Simulation summary

With HSE06, we obtain for Ge on Al's site next to a vacancy of N in wurtzite AlN (space group P63mc) (charge -1, spin 1/2, about Cs symmetry, nucleus: Ge with 3 N at 1.98 to 2.01 Å, part of the defect, 2.86 Å from the atom with the most spin) (remark: this charge is never the stable one) a quadrupole coupling eQVzz/h of ⁷³Ge of 55.0 MHz, a field-gradient asymmetry η of 0.23, a net spin on the atom (in its Voronoi cell) of 0.095 electrons, a net s spin on the atom (in its PAW sphere) of -0.007 electrons, a net p spin on the atom (in its PAW sphere) of 0.020 electrons and a net d spin on the atom (in its PAW sphere) of 0.011 electrons.
Calculations on Sc(Ge) in argutite (germanium oxide) (charge 0, spin 1/2, about Cs symmetry, nucleus: Ge with 6 O at 1.83 to 1.97 Å, 1.97 Å from the atom with the most spin) with HSE06 yield a quadrupole coupling eQVzz/h of ⁷³Ge of 17.5 MHz, a field-gradient asymmetry η of 0.82, a net spin on the atom (in its Voronoi cell) of -0.008 electrons, a net s spin on the atom (in its PAW sphere) of -0.002 electrons, a net p spin on the atom (in its PAW sphere) of -0.007 electrons and a net d spin on the atom (in its PAW sphere) of -0.002 electrons.
Calculations on the Ge(Al)–Mg(Al) center in corundum (aluminium oxide) (charge +1, spin 1/2, about C1 symmetry, nucleus: Ge with 6 O at 1.86 to 1.95 Å, part of the defect, 4.0 Å from the atom with the most spin) with PBEsol on HSE06 geometries (remark: HSE06, which gave the structure, may spread the hole too far) yield a quadrupole coupling eQVzz/h of ⁷³Ge of -5.02 MHz and a net spin on the atom (in its Voronoi cell) of 0.000 electrons.